crystal & space group & functional & result \\
\hline
La8RuSn2 & C2/m & r2SCAN meta-GGA & La–Ru nearest-neighbor distance 2.67 Å; distance between nearest lanthanum atoms 3.12 Å; La–Sn nearest-neighbor distance 3.43 Å \\
BeInF3 & Pnma & r2SCAN meta-GGA & Be–F nearest-neighbor distance 1.51 Å; In–F nearest-neighbor distance 2.74 Å \\
MgPt7In2P2 & I4/mmm & r2SCAN meta-GGA & Pt–P nearest-neighbor distance 2.27 Å; Mg–Pt nearest-neighbor distance 2.73 Å; Pt–In nearest-neighbor distance 2.79 Å \\
Rb2NpSi3O9 & P6_3/m & r2SCAN meta-GGA & Si–O nearest-neighbor distance 1.60 Å; Np–O nearest-neighbor distance 2.24 Å; Rb–O nearest-neighbor distance 2.96 Å \\
Ni2Pd8Al & C2/m & r2SCAN meta-GGA & Ni–Pd nearest-neighbor distance 2.57 Å; Pd–Al nearest-neighbor distance 2.63 Å \\
MoMnRh14 & P4/mmm & r2SCAN meta-GGA & Mo–Rh nearest-neighbor distance 2.68 Å; distance between nearest rhodium atoms 2.68 Å; Mn–Rh nearest-neighbor distance 2.69 Å \\
Mg2In6Bi & C2/m & r2SCAN meta-GGA & Mg–In nearest-neighbor distance 3.17 Å; distance between nearest indium atoms 3.20 Å; Mg–Bi nearest-neighbor distance 3.25 Å \\
Mn2F5 & C2/c & r²SCAN+U & Mn–F nearest-neighbor distance 1.94 Å \\